## Ga dangling bond (backed by three N) with Ge in place of the Ga near the interface of SiO2 on the polar faces of GaN, SiO₂/GaN interface 1, gallium-polar (0001) orientation of the GaN, 0.7 Å into the GaN
r²SCAN results
remark: one site in one model; the same calculation in HSE06 missed its lab check
E_t − E_v (+2/+1), GaN: 0.52 eV
E_t − E_v (+1/0), GaN: 1.29 eV

## interstitial H near the interface of Si₃N₄ with GaN of either polarity, within amorphous Si₃N₄, 0.9 Å from interface 2, where it meets the (0001̄) nitrogen face of GaN, attached to 1 N at charge +1 versus 1 Si at charge -1
HSE results
remark: one site in one model; one charge is only metastable; this method missed its lab check
E_t − E_v (+1/0), GaN: 4.95 eV
trap depth below the GaN conduction band edge, +1/0 transition: -1.73 eV
Fermi level above the amorphous Si₃N₄ VBM at which charge states +1 and 0 have equal formation energy: 4.63 eV
trap depth below the conduction band of amorphous Si₃N₄, +1/0 transition: -0.19 eV

## single nitrogen vacancy near the interface of fully strained Al₀.₂₅Ga₀.₇₅N on (0001)-oriented GaN, d = 6.2 Å from interface 2 into GaN, (0001̄) N-face of GaN abutting Al₀.₂₅Ga₀.₇₅N, NN: 4 Ga
TASK results
remark: one site in one model; one charge is only metastable; the same calculation in HSE06 missed its lab check
E_t − E_v (+3/+1), GaN: -0.03 eV
E_t − E_v (+2/+1), GaN: -0.12 eV

## near-interface O vacancy in Al₂O₃/GaN(0001), 1.1 Å into amorphous Al₂O₃ from interface 2 (N face, (0001̄), of GaN), site bonded to 3 Al
r²SCAN results
remark: one site in one model; the glass itself may hold the carrier; a nearby site is lower; a lower state of another sort isn't counted; a lower structure may be missing; the same calculation in HSE06 missed its lab check
E_t − E_v (+2/+1), GaN: 0.66 eV